{"formula": "Mg2SeI2", "case": "neutral vacancy on the selenium sublattice (VSe) in a sheet, supercell size: 35 atoms, reference: pure elements", "xc": "r2SCAN meta-GGA", "E_form [eV]": 4.68}